We ran HSE06//r2SCAN+rVV10 on the reaction O(g) → O(surface) on Si0.5Ge0.5(100)-(2×1) precovered with 1 ML Cl (one per dimer atom), after adsorptive uptake of 0.8 O/nm² (cell area 1.23 nm²) (remark: r2SCAN+rVV10 missed its lab check on metals; a rebuilt layer, which a real surface needn't reach; one random arrangement of the alloy) and found that its mean reaction energy between zero coverage and this coverage is -6.19 eV. When the reaction HCl(g) → HCl(surface, split or whole) on Si(111), each top Si atom capped by one H, after adsorption of 0.9 HCl nm⁻² (cell area 1.15 nm²) is calculated with RPA@PBEsol//r2SCAN+rVV10 (remark: r2SCAN+rVV10 missed its lab check on metals; a rebuilt layer, which a real surface needn't reach), the mean reaction energy between zero coverage and this coverage is -0.08 eV. We ran r2SCAN+rVV10 on the reaction Cl(g) → Cl(surface) on aluminum (111) surface, bare before adsorption, with 10.9 × 10¹⁴ Cl atoms/cm² adsorbed (cell area 0.83 nm²) (remark: this method missed its lab check; a rebuilt layer, which a real surface needn't reach) and found that its mean reaction energy between zero coverage and this coverage is -3.65 eV. We ran RPBE//r2SCAN+rVV10 on the reaction NH2(surface) + HCl(g) → Cl(surface) + NH3(g) on AlN(0001) having three Al–NH2 and one Al–NH3 per four top-layer Al atoms, with 9.0 Al–NH2 per nm² then converted to Al–Cl (cell area 1.00 nm²) (remark: not checked against measurements; the polar slab has an unscreened field) and found that its mean reaction energy between zero coverage and this coverage is -0.64 eV and its average ΔE of reaction over the coverage range from 6.0 per nm² to the present coverage is -0.10 eV.